When B3-type ZnO:Zr with cation-site occupancies of 4.17% Zr and 4.17% compensating vacancies (zero external stress, random alloy modelled by one Zn$_{44}$Zr$_{2}$O$_{48}$ SQS) is calculated with r2SCAN+rVV10, the effective coordination number around Zr is 4.3, the average bond distance of Zr to its bonded neighbors is 2.026 Å, the effective coordination number around Zn is 4.0, the average bond distance of Zn to its bonded neighbors is 1.963 Å, the effective coordination number around O is 3.8 and the average bond distance of O to its bonded neighbors is 1.966 Å.